First-principles data

At the PBEsol level, ZnHf3N (Pm-3m, cubic) shows a density of states within about 0.2 eV of the Fermi level of 0.507 states/eV per atom, a Drude plasma energy (mean over directions) of 3.955 eV and a resistivity times mean free path, ρλ (mean over directions) of 14.57 10⁻¹⁶ Ω m². At the r²SCAN level, Ga3Sb2 (P-3m1, trigonal) shows a density of states within about 0.2 eV of the Fermi level of 0.336 states/eV per atom, a Drude plasma energy (mean over directions) of 5.084 eV, a Drude plasma energy (in the basal plane) of 5.002 eV, a Drude plasma energy (along c) of 5.244 eV, a resistivity times mean free path, ρλ (mean over directions) of 17.98 10⁻¹⁶ Ω m² and a resistivity times mean free path, ρλ (in the basal plane) of 18.35 10⁻¹⁶ Ω m².